Simulation summary

We ran MS-PBEl on a manganese-for-titanium substitution in L12 Pd₃Ti (1 of 8 replaced) (remark: doubtful: it includes the strain energy of another functional's geometry) and found that its energy of substitution is 0.83 eV. When a cadmium-for-magnesium substitution in ZnPdMgBa (space group No. 160) (1 of 8 replaced) is calculated with DFT-PBEsol, the energy of substitution is 0.02 eV. When an indium-for-zirconium substitution (next to 1 S and 5 Se) in ordered Hf₀.₅Zr₀.₅S₀.₇₅Se₁.₂₅ (space group No. 6) (1 of 4 replaced) is calculated with PET-OMat-S+D3(BJ) (machine-learned potential), the energy of substitution is 3.88 eV. We ran MACE-MPA-0 (machine-learned potential) on Bi substituting for Nb in wolframite-type ScNbO4 (space group P2/c) (1 in 4) and found that its energy of substitution is 6.51 eV. When Se substituting for S (next to 4 Bi) in CsCuBi2S4 (space group P21/m) (1 in 16) is calculated with SG4 (remark: doubtful: it includes the strain energy of another functional's geometry), the energy of substitution is 0.12 eV. When a ruthenium-for-iridium substitution in half-Heusler IrTaGe (1 of 8 replaced) is calculated with revTPSS (remark: doubtful: it includes the strain energy of another functional's geometry), the energy of substitution is 1.29 eV. We ran N12 on a lead-for-copper substitution (site 1 of 2) in ordered CuGa₀.₇₅Al₀.₂₅O₂ (space group No. 10) (1 of 8 replaced) (remark: doubtful: it includes the strain energy of another functional's geometry) and found that its energy of substitution is 1.49 eV. When a gadolinium-for-niobium substitution in 2H-NbS₂ (1 of 8 replaced) is calculated with r2SCAN+D3(BJ) (remark: doubtful: it includes the strain energy of another functional's geometry), the energy of substitution is -0.03 eV. We ran SevenNet-0 (machine-learned potential) on a hafnium-for-niobium substitution (next to 3 S and 3 Se) in ordered LiNbSe₁.₅S₀.₅ (space group No. 156) (1 of 8 replaced) and found that its energy of substitution is -0.70 eV. When a substitutional tantalum atom (12-fold site) in W (space group No. 223) (1 of 32 replaced) is calculated with DFT-r2SCAN (remark: doubtful: it includes the strain energy of another functional's geometry), the energy of substitution is 0.11 eV. We ran PET-OMat-S (machine-learned potential) on a gadolinium-for-barium substitution in cubic perovskite NbBaO₃ (1 of 8 replaced) and found that its energy of substitution is 1.06 eV. We ran DFT-PBEsol on a lithium-for-palladium substitution (site 1 of 3) in ZnPd₄Sr₂P₃ (space group No. 21) (1 of 12 replaced) and found that its energy of substitution is -0.10 eV. We ran DFT-HSE06 on a lead-for-indium substitution in In₂RaP₂ (space group No. 194) (1 of 12 replaced) (remark: doubtful: it includes the strain energy of another functional's geometry) and found that its energy of substitution is 1.30 eV. We ran SevenNet-l3i5 (machine-learned potential) on Tl substituting for Sn in rock-salt SnTe (space group Fm-3m) (1 in 16) and found that its energy of substitution is -0.08 eV. We ran r2SCAN+rVV10 on a gallium-for-copper substitution in Cr₂CuTe₄ (space group No. 141) (1 of 4 replaced) (remark: doubtful: it includes the strain energy of another functional's geometry) and found that its energy of substitution is -0.38 eV. We ran DFT-HSE06 on a lead-for-silicon substitution in CdI2-type SiS₂ (1 of 9 replaced) (remark: doubtful: it includes the strain energy of another functional's geometry) and found that its energy of substitution is 3.05 eV. When As substituting for Si (6-fold site) in Pt2Si3 (space group P63/mmc) (1 in 24) is calculated with PET-OMAD-S (machine-learned potential), the energy of substitution is 0.40 eV. We ran DFT-r2SCAN on I substituting for Te in SbGaS2Te (space group Cc) (1 in 6) (remark: doubtful: it includes the strain energy of another functional's geometry) and found that its energy of substitution is 0.05 eV. When an aluminum-for-mercury substitution (site 2 of 2) in ordered Hg₀.₄Zn₀.₆Se₀.₈Te₀.₂ (space group No. 8) (1 of 6 replaced) is calculated with DFT-r2SCAN (remark: doubtful), the energy of substitution is -1.14 eV. When a silicon-for-arsenic substitution in Sc₄AsSe₃ (space group No. 139) (1 of 4 replaced) is calculated with PET-MAD-S 1.6 (machine-learned potential), the energy of substitution is 1.30 eV. When a rubidium-for-strontium substitution in Sr-åkermanite (MgSr₂Si₂O₇) (1 of 8 replaced) is calculated with r2SCAN+rVV10, the energy of substitution is 5.86 eV. We ran DFT-r2SCAN on an indium-for-tin substitution (site 3 of 3) in BiSn₅Se₆ (space group No. 12) (1 of 20 replaced) (remark: doubtful: the cells may differ in a second way, such as a distortion that only some of them made, so their differences needn't come from the stated change) and found that its energy of substitution is -0.80 eV. When a boron-for-carbon substitution in CN (space group No. 58) (1 of 16 replaced) is calculated with DFT-HSE06 (remark: doubtful: it includes the strain energy of another functional's geometry), the energy of substitution is -1.44 eV. We ran SevenNet-l3i5+D3(BJ) (machine-learned potential) on an iodine-for-tellurium substitution in ordered W₀.₇₅Mo₀.₂₅Se₁.₅Te₀.₅ (space group No. 25) (1 of 4 replaced) and found that its energy of substitution is 0.02 eV. We ran SCAN+rVV10 on I substituting for Te (next to 1 Pd, 2 Pt and 1 Se) in PtPdTe2Se2 (space group Pc) (1 in 8) (remark: doubtful: it includes the strain energy of another functional's geometry) and found that its energy of substitution is 0.62 eV. We ran DFT-r2SCAN on a gallium-for-cobalt substitution (10-fold site) in Co₂NiGe₂ (space group No. 51) (1 of 12 replaced) (remark: doubtful: it includes the strain energy of another functional's geometry) and found that its energy of substitution is 0.78 eV. When In substituting for Ir in Zr3IrRhAuZn3 (space group P3) (1 in 6) is calculated with DFT-PBEsol, the energy of substitution is 1.38 eV. When a potassium-for-rubidium substitution (8-fold site) in CdRb₄Cl₆ (space group No. 167) (1 of 16 replaced) is calculated with DFT-r2SCAN, the energy of substitution is 0.09 eV. When an iodine-for-sulfur substitution (next to 2 Cu and 2 Pt) in CuPt₂S₄ (space group No. 2) (1 of 24 replaced) is calculated with mBEEF (remark: doubtful: it includes the strain energy of another functional's geometry), the energy of substitution is 1.17 eV. When a niobium-for-scandium substitution in MoSc₂Si₂ (space group No. 127) (1 of 12 replaced) is calculated with DFT-HSE06, the energy of substitution is 0.05 eV. We ran PET-MAD-S 1.6 (machine-learned potential) on an antimony-for-tellurium substitution (site 2 of 5) in ordered Pb₄SnSe₂.₅Te₂.₅ (space group No. 1) (1 of 10 replaced) and found that its energy of substitution is 0.94 eV. When a bromine-for-selenium substitution (site 6 of 9) in Sn₃Ti₂SSe₉ (space group No. 1) (1 of 18 replaced) is calculated with HSE06+D3(BJ), the energy of substitution is -0.96 eV.